| Compound | Space group | Case | Functional | LTC in the direction of easiest heat flow at room temperature from the phonon Boltzmann equation at the r2SCAN level [W/(m·K)] | κ_L (avg., isotopically pure, 300 K, r2SCAN-BTE) [W/(m·K)] | Four-phonon contribution to the total scattering rate of heat-carrying phonons at room temperature (BTE, r2SCAN) [%] | κ-weighted median phonon MFP (r2SCAN, BTE, 300 K) [nm] | Phononic thermal conductivity κ_ph parallel to the crystallographic a axis at room temperature from the BTE at the r2SCAN level [W/(m·K)] | Lattice thermal conductivity along the b axis at room temperature (BTE, r2SCAN) [W/(m·K)] |
|---|---|---|---|---|---|---|---|---|---|
| Ga2SiO5 | Pnnm, orthorhombic | temperature: 300 | r²SCAN | 6.19 | 5.42 | 11.5 | 45.6 | 3.94 | 6.19 |